Calculated properties

| compound | symmetry | theory | calculated band gap [eV] |
|---|---|---|---|
| Ba2Zn4AlGaSn2 | No. 38 | optB88-vdW | 0.00 |